| formula | space group | method | remark | result |
|---|---|---|---|---|
| trigonal HfSe2 (0001) on tetragonal MgF2 (110) | - | r²SCAN+rVV10 | - | work of interfacial separation 0.236 J m-2; minimum atom–atom distance between film and substrate 2.98 Å; interface dipole potential step ΔV 0.0245 eV |
| fcc Au (111)/cubic Tl2PtCl6 (111) stack | - | r²SCAN+rVV10 with HSE06 band edges | this method failed a lab check: a barrier's change between two metals on one substrate | φBn 0.389 eV; φBp 2.17 eV |
| Im-3m Na(110) on Pnma TaVO5(100) | - | r²SCAN+rVV10 with HSE06 band edges | this method failed a lab check: a barrier's change between two metals on one substrate | φBn 0.0197 eV; φBp 3.48 eV |
| monoclinic CoGe | C2/m | DFT-r2SCAN | - | modulus of rigidity (G) 96 GPa; Young's modulus of elasticity 242 GPa |
| I4/mmm Ba2ZnN2(001) on Fm-3m NaBr(100) | - | r²SCAN+rVV10 | - | work of interfacial separation 0.623 J m-2; minimum atom–atom distance between film and substrate 2.66 Å; interface dipole potential step ΔV -2.51 eV |
| Hg0.0625Mg0.9375S/Ge on Ge(110) | - | HSE06 with spin–orbit coupling | this method failed a lab check: barrier for electrons | CBO (Ge − Hg0.0625Mg0.9375S) -0.162 eV |
| tetragonal Na2HgO2 (110) covered by tetragonal AlInAs2 (100) [zincblende (110)] | - | r²SCAN+rVV10 with HSE06 band edges | - | VBO (AlInAs2 − Na2HgO2) 2.95 eV; CBO (AlInAs2 − Na2HgO2) 1.56 eV |
| cubic SrO (100) covered by rhombohedral LaAlO3 (10-14), lattice match 2 | - | r²SCAN+rVV10 with HSE06 band edges | - | VBO (LaAlO3 − SrO) -0.782 eV; CBO (LaAlO3 − SrO) -0.313 eV |
| cubic Nb3Sn (111) on rhombohedral Bi2Te2Se (0001) | - | r²SCAN+rVV10 | - | minimum atom–atom distance between film and substrate 2.82 Å; interface dipole potential step ΔV -1.16 eV |
| cubic LaS (100) on trigonal BaMg2Sb2 (0001) | - | r²SCAN+rVV10 | - | minimum atom–atom distance between film and substrate 2.55 Å; interface dipole potential step ΔV -1.11 eV |
| trigonal Li2ZrF6 (10-10) covered by rhombohedral AlF3 (01-12) | - | r²SCAN+rVV10 with HSE06 band edges | - | VBO (AlF3 − Li2ZrF6) -1.13 eV; CBO (AlF3 − Li2ZrF6) 0.635 eV |
| antifluorite Na2O (110) covered by β-Ba2TiO4 (10-1) | - | r²SCAN+rVV10 with HSE06 band edges | - | VBO (Ba2TiO4 − Na2O) -0.670 eV; CBO (Ba2TiO4 − Na2O) 1.50 eV |
| a-SiO2 with a Hf3Ba metal gate | - | r²SCAN with HSE06 band edges | a learned potential made the glass; doubtful | φBp 6.44 eV |
| tetragonal MgF2 (100) on cubic BaS (100) | - | r²SCAN+rVV10 | - | work of interfacial separation 0.611 J m-2; minimum atom–atom distance between film and substrate 2.53 Å; interface dipole potential step ΔV 1.87 eV |
| hexagonal V2AlC (0001) on ε-ZnO2H2 (001) | - | r²SCAN+rVV10 | - | minimum atom–atom distance between film and substrate 2.05 Å; interface dipole potential step ΔV 0.439 eV |
| P-3m1 SrMg2Sb2(0001) on Aea2 Si2CN4(100) | - | r²SCAN+rVV10 with HSE06 band edges | - | VBO (SrMg2Sb2 − Si2CN4) 2.29 eV; CBO (SrMg2Sb2 − Si2CN4) -2.19 eV |
| hexagonal Ru2B3 (10-10) on rhombohedral PdCoO2 (01-12) | - | r²SCAN+rVV10 | - | work of interfacial separation 3.21 J m-2; minimum atom–atom distance between film and substrate 1.41 Å; ΔΦ (Ru2B3 relative to PdCoO2) -0.0379 eV |
| rhombohedral Bi2Te3 (0001) covered by cubic MgSe (100) | - | r²SCAN+rVV10 with HSE06 band edges | - | VBO (MgSe − Bi2Te3) -0.0835 eV; CBO (MgSe − Bi2Te3) 2.19 eV |
| Cmcm NiB(010) on P42/mnm GeO2(100) | - | r²SCAN+rVV10 with HSE06 band edges | this method failed a lab check: a barrier's change between two metals on one substrate | φBn -0.0550 eV; φBp 3.80 eV |
| cubic BaSnO3 (100) covered by cubic LaP (100) | - | r²SCAN+rVV10 with HSE06 band edges | - | VBO (LaP − BaSnO3) 3.33 eV; CBO (LaP − BaSnO3) 0.825 eV |
| B2 VTc (100) on monoclinic Ga2Se3 (010) | - | r²SCAN+rVV10 | - | minimum atom–atom distance between film and substrate 2.40 Å; interface dipole potential step ΔV -0.463 eV |
| tetragonal TiGa3 (001) on antifluorite K2S (111) | - | r²SCAN+rVV10 | - | minimum atom–atom distance between film and substrate 2.37 Å; interface dipole potential step ΔV 2.36 eV |
| tetragonal Mo5Si3 (100) on trirutile ZnSb2O6 (100) | - | r²SCAN+rVV10 | - | minimum atom–atom distance between film and substrate 2.01 Å; interface dipole potential step ΔV -2.07 eV |
| orthorhombic Mo2C (101) on hexagonal Pt2Si3 (0001) | - | r²SCAN+rVV10 | - | work of interfacial separation 3.95 J m-2; minimum atom–atom distance between film and substrate 2.40 Å; ΔΦ (Mo2C relative to Pt2Si3) -0.321 eV |